With HSE06 hybrid DFT, we obtain for Ca$_{3}$YPt$_{4}$ (I4/mmm, No. 139) a lowest optical phonon at the zone centre (negative if imaginary) of 45.97 cm⁻¹.